First-principles data

Formula, System, Method, Result
an isolated pair of neutral Fe and Ga atoms, lowest electronic state found, scalar-relativistic r2SCAN, HOMO eigenvalue at an interatomic distance of 0.25 Å -6.20 eV; HOMO eigenvalue at an interatomic distance of 0.3 Å -3.83 eV; HOMO eigenvalue at an interatomic distance of 0.35 Å -4.27 eV; HOMO eigenvalue at an interatomic distance of 0.4 Å -5.60 eV; HOMO eigenvalue at an interatomic distance of 0.45 Å -5.82 eV; HOMO eigenvalue at an interatomic distance of 0.5 Å -5.88 eV
"Ar–V pair (neutral atoms, isolated)", energetically lowest electronic state obtained, scalar-relativistic r2SCAN, HOMO eigenvalue at an interatomic distance of 1.8 Å -2.60 eV; HOMO eigenvalue at an interatomic distance of 2 Å -2.54 eV; HOMO eigenvalue at an interatomic distance of 2.2 Å -2.56 eV; HOMO eigenvalue at an interatomic distance of 2.4 Å -2.61 eV; HOMO eigenvalue at an interatomic distance of 2.6 Å -2.66 eV; HOMO eigenvalue at an interatomic distance of 2.8 Å -2.70 eV
"Ni–Y pair (neutral atoms, isolated)", energetically lowest electronic state obtained, scalar-relativistic r2SCAN, HOMO eigenvalue at an interatomic distance of 0.25 Å -4.31 eV; HOMO eigenvalue at an interatomic distance of 0.3 Å -3.92 eV; HOMO eigenvalue at an interatomic distance of 0.35 Å -4.74 eV; HOMO eigenvalue at an interatomic distance of 0.4 Å -6.04 eV; HOMO eigenvalue at an interatomic distance of 0.45 Å -4.74 eV; HOMO eigenvalue at an interatomic distance of 0.5 Å -3.24 eV
"P–Ar pair (neutral atoms, isolated)", energetically lowest electronic state obtained, scalar-relativistic r2SCAN, HOMO eigenvalue at an interatomic distance of 1.6 Å -3.81 eV; HOMO eigenvalue at an interatomic distance of 1.8 Å -4.02 eV; HOMO eigenvalue at an interatomic distance of 2 Å -4.19 eV; HOMO eigenvalue at an interatomic distance of 2.2 Å -4.36 eV; HOMO eigenvalue at an interatomic distance of 2.4 Å -4.95 eV; HOMO eigenvalue at an interatomic distance of 2.6 Å -5.56 eV
"Li–Pb pair (neutral atoms, isolated)", energetically lowest electronic state obtained, scalar-relativistic r2SCAN, HOMO eigenvalue at an interatomic distance of 1.5 Å -4.01 eV; HOMO eigenvalue at an interatomic distance of 1.6 Å -4.08 eV; HOMO eigenvalue at an interatomic distance of 1.8 Å -4.27 eV; HOMO eigenvalue at an interatomic distance of 2 Å -4.28 eV; HOMO eigenvalue at an interatomic distance of 2.2 Å -4.06 eV
an isolated pair of neutral Cd and Lu atoms, lowest electronic state found, scalar-relativistic r2SCAN, HOMO eigenvalue at an interatomic distance of 0.9 Å -3.83 eV; HOMO eigenvalue at an interatomic distance of 1 Å -3.71 eV; HOMO eigenvalue at an interatomic distance of 1.1 Å -3.59 eV; HOMO eigenvalue at an interatomic distance of 1.2 Å -3.46 eV; HOMO eigenvalue at an interatomic distance of 1.3 Å -4.33 eV; HOMO eigenvalue at an interatomic distance of 1.4 Å -4.32 eV
"N–Br pair (neutral atoms, isolated)", energetically lowest electronic state obtained, scalar-relativistic r2SCAN, HOMO eigenvalue at an interatomic distance of 1.5 Å -5.96 eV; HOMO eigenvalue at an interatomic distance of 1.6 Å -6.34 eV
"K–Ga pair (neutral atoms, isolated)", energetically lowest electronic state obtained, scalar-relativistic r2SCAN, HOMO eigenvalue at an interatomic distance of 1.8 Å -2.96 eV; HOMO eigenvalue at an interatomic distance of 2 Å -2.84 eV; HOMO eigenvalue at an interatomic distance of 2.2 Å -2.74 eV; HOMO eigenvalue at an interatomic distance of 2.4 Å -2.64 eV; HOMO eigenvalue at an interatomic distance of 2.6 Å -2.54 eV; HOMO eigenvalue at an interatomic distance of 2.8 Å -2.76 eV
"Ti–Hf pair (neutral atoms, isolated)", energetically lowest electronic state obtained, scalar-relativistic r2SCAN, HOMO eigenvalue at an interatomic distance of 0.3 Å -5.53 eV; HOMO eigenvalue at an interatomic distance of 0.35 Å -6.42 eV; HOMO eigenvalue at an interatomic distance of 0.4 Å -6.16 eV; HOMO eigenvalue at an interatomic distance of 0.45 Å -6.06 eV; HOMO eigenvalue at an interatomic distance of 0.5 Å -5.91 eV; HOMO eigenvalue at an interatomic distance of 0.6 Å -5.68 eV
"Cu–Ag pair (neutral atoms, isolated)", energetically lowest electronic state obtained, scalar-relativistic r2SCAN, HOMO eigenvalue at an interatomic distance of 2.2 Å -4.92 eV
"As–Zr pair (neutral atoms, isolated)", energetically lowest electronic state obtained, scalar-relativistic r2SCAN, HOMO eigenvalue at an interatomic distance of 0.7 Å -4.18 eV; HOMO eigenvalue at an interatomic distance of 0.8 Å -3.76 eV; HOMO eigenvalue at an interatomic distance of 0.9 Å -3.26 eV; HOMO eigenvalue at an interatomic distance of 1 Å -2.75 eV; HOMO eigenvalue at an interatomic distance of 1.1 Å -3.67 eV; HOMO eigenvalue at an interatomic distance of 1.2 Å -3.76 eV
an isolated pair of neutral Fe and Re atoms, lowest electronic state found, scalar-relativistic r2SCAN, HOMO eigenvalue at an interatomic distance of 1.3 Å -3.82 eV; HOMO eigenvalue at an interatomic distance of 1.4 Å -3.88 eV; HOMO eigenvalue at an interatomic distance of 1.5 Å -3.96 eV; HOMO eigenvalue at an interatomic distance of 1.6 Å -4.03 eV; HOMO eigenvalue at an interatomic distance of 1.8 Å -4.16 eV; HOMO eigenvalue at an interatomic distance of 2 Å -4.67 eV
"Ca–La pair (neutral atoms, isolated)", energetically lowest electronic state obtained, scalar-relativistic r2SCAN, HOMO eigenvalue at an interatomic distance of 0.6 Å -3.00 eV; HOMO eigenvalue at an interatomic distance of 0.7 Å -2.39 eV; HOMO eigenvalue at an interatomic distance of 0.8 Å -3.20 eV; HOMO eigenvalue at an interatomic distance of 0.9 Å -3.17 eV; HOMO eigenvalue at an interatomic distance of 1 Å -2.99 eV; HOMO eigenvalue at an interatomic distance of 1.1 Å -3.00 eV
an isolated pair of neutral F and Br atoms, lowest electronic state found, scalar-relativistic r2SCAN, HOMO eigenvalue at an interatomic distance of 0.45 Å -4.77 eV; HOMO eigenvalue at an interatomic distance of 0.5 Å -4.31 eV; HOMO eigenvalue at an interatomic distance of 0.6 Å -4.76 eV; HOMO eigenvalue at an interatomic distance of 0.7 Å -5.31 eV; HOMO eigenvalue at an interatomic distance of 0.8 Å -4.96 eV; HOMO eigenvalue at an interatomic distance of 0.9 Å -4.97 eV
"C–Tl pair (neutral atoms, isolated)", energetically lowest electronic state obtained, scalar-relativistic r2SCAN, HOMO eigenvalue at an interatomic distance of 1.8 Å -4.98 eV; HOMO eigenvalue at an interatomic distance of 2 Å -5.21 eV
"Cl–Co pair (neutral atoms, isolated)", energetically lowest electronic state obtained, scalar-relativistic r2SCAN, HOMO eigenvalue at an interatomic distance of 0.5 Å -5.31 eV; HOMO eigenvalue at an interatomic distance of 0.6 Å -6.08 eV; HOMO eigenvalue at an interatomic distance of 0.7 Å -6.17 eV; HOMO eigenvalue at an interatomic distance of 0.8 Å -5.87 eV; HOMO eigenvalue at an interatomic distance of 0.9 Å -5.54 eV; HOMO eigenvalue at an interatomic distance of 1 Å -4.98 eV
an isolated pair of neutral C and Ag atoms, lowest electronic state found, scalar-relativistic r2SCAN, HOMO eigenvalue at an interatomic distance of 1.6 Å -5.20 eV; HOMO eigenvalue at an interatomic distance of 1.8 Å -5.15 eV
"C–Ga pair (neutral atoms, isolated)", energetically lowest electronic state obtained, scalar-relativistic r2SCAN, HOMO eigenvalue at an interatomic distance of 1.5 Å -5.42 eV; HOMO eigenvalue at an interatomic distance of 1.6 Å -5.55 eV
an isolated pair of neutral Al and Ar atoms, lowest electronic state found, scalar-relativistic r2SCAN, HOMO eigenvalue at an interatomic distance of 1.5 Å -2.55 eV; HOMO eigenvalue at an interatomic distance of 1.6 Å -2.62 eV; HOMO eigenvalue at an interatomic distance of 1.8 Å -2.74 eV; HOMO eigenvalue at an interatomic distance of 2 Å -2.84 eV; HOMO eigenvalue at an interatomic distance of 2.2 Å -2.92 eV; HOMO eigenvalue at an interatomic distance of 2.4 Å -3.00 eV
"Rh–Pb pair (neutral atoms, isolated)", energetically lowest electronic state obtained, scalar-relativistic r2SCAN, HOMO eigenvalue at an interatomic distance of 1.5 Å -3.85 eV; HOMO eigenvalue at an interatomic distance of 1.6 Å -3.99 eV; HOMO eigenvalue at an interatomic distance of 1.8 Å -4.20 eV; HOMO eigenvalue at an interatomic distance of 2 Å -4.22 eV; HOMO eigenvalue at an interatomic distance of 2.2 Å -3.98 eV; HOMO eigenvalue at an interatomic distance of 2.4 Å -4.15 eV
"C–Mg pair (neutral atoms, isolated)", energetically lowest electronic state obtained, scalar-relativistic r2SCAN, HOMO eigenvalue at an interatomic distance of 0.3 Å -5.63 eV; HOMO eigenvalue at an interatomic distance of 0.35 Å -5.39 eV; HOMO eigenvalue at an interatomic distance of 0.4 Å -4.88 eV; HOMO eigenvalue at an interatomic distance of 0.45 Å -4.85 eV; HOMO eigenvalue at an interatomic distance of 0.5 Å -4.92 eV; HOMO eigenvalue at an interatomic distance of 0.6 Å -5.44 eV
an isolated pair of neutral Li and Sb atoms, lowest electronic state found, scalar-relativistic r2SCAN, HOMO eigenvalue at an interatomic distance of 0.35 Å -6.96 eV; HOMO eigenvalue at an interatomic distance of 0.4 Å -7.12 eV; HOMO eigenvalue at an interatomic distance of 0.45 Å -7.25 eV; HOMO eigenvalue at an interatomic distance of 0.5 Å -7.29 eV; HOMO eigenvalue at an interatomic distance of 0.6 Å -6.90 eV; HOMO eigenvalue at an interatomic distance of 0.7 Å -6.45 eV
"Li–Mo pair (neutral atoms, isolated)", energetically lowest electronic state obtained, scalar-relativistic r2SCAN, HOMO eigenvalue at an interatomic distance of 0.1 Å -4.40 eV; HOMO eigenvalue at an interatomic distance of 0.125 Å -4.42 eV; HOMO eigenvalue at an interatomic distance of 0.15 Å -4.44 eV; HOMO eigenvalue at an interatomic distance of 0.2 Å -4.51 eV; HOMO eigenvalue at an interatomic distance of 0.25 Å -4.54 eV; HOMO eigenvalue at an interatomic distance of 0.3 Å -4.53 eV
"Fe–Te pair (neutral atoms, isolated)", energetically lowest electronic state obtained, scalar-relativistic r2SCAN, HOMO eigenvalue at an interatomic distance of 2.2 Å -5.01 eV